Calculated properties

According to r2SCAN, a sheet of La2O2Bi2SeS3 (remark: doubtful) has an ionization potential of 5.52 eV.